Calculated properties

We ran AM05 on MgAg$_{2}$SiSe$_{2}$S$_{2}$ (Pc, #7) and found that its MgAg$_{2}$SiSe$_{4}$–MgAg$_{2}$SiS$_{4}$ mixing energy (Pmn21 endmembers as reference) is 2.625 meV atom⁻¹.